Computed values

| compound | symmetry | system | experiment | functional | computed bandgap energy [eV] |
|---|---|---|---|---|---|
| In4GaAs4Sb | I-4m2 | - | - | sX-LDA | 0.0 |
| AgNCO | P2_1/m | - | - | HSE12 | 4.9 |
| Y-Pt-In compound YPt2In | - | thin film exposing the (010) face, about 9 Å thick (on the ordered crystal's own axes) | - | DFT (PBEsol) | 0.0 |
| TiNb2TaCo4Si4 | Pmm2 | - | - | HSE06 hybrid DFT | 0.0 |
| silver cadmium gallium selenide AgCd2GaSe4 | Cm | (010) slab, 10.4 Å film | bulk AgCd2GaSe4 (phase not stated): band gap = 1.74 eV (77 K, approximate value) | r2SCAN meta-GGA | 1.3 |
| Pd-Ni-Sn compound PdNi2Sn4 | C2/m | (110) slab, 11.6 Å film | - | HSE06 hybrid DFT | 0.0 |
| PtSbAs | P2_13 | - | - | revTPSS | 0.0 |
| Rh-Pt compound Rh3Pt | P6_3/mmc | (0001) slab, 8.8 Å film | - | HISS | 0.0 |
| In3Al2P4Sb | R3m | - | - | DFT-LDA | 0.3 |
| Ba4Cu8Te5Se3 | Pm | - | - | M05 | 2.0 |
| LaAuIn | Pnma | (110) surface, 8.1 Å film | - | r2SCAN meta-GGA | 0.0 |
| barium strontium fluoride BaSrF2 | - | thin film exposing the (11-20) face, about 9 Å thick (on the ordered crystal's own axes), with Ra for the outermost Ba | - | HISS | 0.0 |